Calculated properties

MnNiAsBr in P3m1, #156, under an applied pressure of 4 GPa by LDA -> density of states within about 0.2 eV of the Fermi energy 0.473 states/eV per atom, Fermi-surface average of vF 2.888 10⁵ m/s, DOS spin polarization near EF 53.91 %, largest local magnetic moment (spin contribution) 3.564 μ_B
InGa3Al2P6 in Pm, +1% uniaxial strain along [010] by SevenNet-l3i5 (machine-learned potential) -> volume per atom 22 Å³ per atom
ordered Si0.5Ge0.5 in Pmma, #51, uniaxially strained by -1.6% along [001] by PBEsol -> strain-induced change in total energy 1.824 meV atom⁻¹, axial stress under uniaxial loading (tensile positive) -1.642 GPa
SnS2 in I-42d by PBE+D3(BJ) -> volume per atom 26 Å³ per atom